## Zr2ScRhCu2Al3 (Amm2)
MACE-MPA-0 (machine-learned potential) results
formation energy: -0.6 eV per atom

## Li3Cu2Au4 (C2/m, no. 12)
r²SCAN results
formation energy: -0.3 eV per atom

## ordered Mg0.125Zn0.5Cd0.375S0.25Se0.25Te0.5 (P1, no. 1)
r²SCAN results
formation energy: -0.7 eV per atom

## La3Ga6SiGe5 (R3)
PET-OMat-S (machine-learned potential) results
formation energy: -0.4 eV per atom

## Rh4TiMg3 (R-3m, no. 166)
r²SCAN results
formation energy: -0.7 eV per atom

## HfSbS4 (C2/m, no. 12), two-dimensional crystal, 1 layer
rVV10 results
formation energy: -0.9 eV per atom

## Ti2PdGe2 (P4/mbm, no. 127)
r²SCAN+rVV10 results
formation energy: -0.6 eV per atom

## BiSn5In2Ni4 (P-42m, no. 111)
DFT-LDA results
remark: doubtful: it includes the strain energy of another functional's geometry
formation energy: -0.1 eV per atom

## Cu4NiZr (F-43m, no. 216)
r²SCAN-L results
remark: doubtful: it includes the strain energy of another functional's geometry
formation energy: -0.2 eV per atom

## Tl2PdNaF6 (I4/mmm, no. 139)
PET-MAD-S 1.6 (machine-learned potential) results
formation energy: -2.0 eV per atom

## NbMoS2Se2 (Cm)
rev-vdW-DF2 results
remark: doubtful: it includes the strain energy of another functional's geometry
formation energy: -0.9 eV per atom

## Zn3HfMg2 (P4/mmm, no. 123)
r²SCAN+D3(BJ)-ATM+SOC results
remark: doubtful: it includes the strain energy of another functional's geometry
formation energy: -0.1 eV per atom